DFT results

* Sb at the Σ5 (210)[001] symmetric tilt grain boundary in bcc Mo, substituting for Mo 0.3 Å from the boundary plane, one solute atom per 0.89 nm²: r²SCAN (remark: this method missed its lab check) segregation energy from a substitutional site in bulk Mo (negative if bound) -0.68 eV